DFT results

HSE predicts that ordered Ge₀.₈₇₅Si₀.₁₂₅O₂ (#65) has a magnetization M of 0.00 μ_B/atom. r²SCAN predicts that Ca₃Ga₄O₉ (#35) has a κ-weighted median phonon MFP (r2SCAN, BTE, 300 K) of 13.9 nm and a 4ph scattering rate Γ_4ph normalised by the total rate for heat-carrying modes at 300 K (BTE with r2SCAN force constants) of 18.0 %.